Simulation summary

Compound, Space group, Theory, Calculated direct band gap [eV]
SnPtS4, P2/m, GW (G0W0@PBE), 1.715